{"compound": "O vacancy whose neighbors include 2 N in place of 2 O, near the interface of a-SiO2 on a-InGaZnO4", "system": "0.8 Å into the amorphous InGaZnO4 from interface 1", "method": "TASK", "remark": "one site in one model; a metastable level in HSE06; includes a wider rearrangement of the stack; the same calculation in HSE06 missed its lab check", "thermodynamic charge-state transition energy (+1/0) measured from the valence band top of amorphous InGaZnO4 [eV]": 0.44}